First-principles data

ScInNb2S4Se4, sheet, +2% biaxial strain in its plane | r²SCAN (remark: doubtful) | electron affinity χ: 5.56 eV
MoS2, nanosheet | HSE06@PBE | electron affinity χ: 3.70 eV